Simulation summary

Q: What does DFT-PBEsol give for SrLaPd2As2 [C2/m]?
A: The average volume per atom is 22 A^3/atom.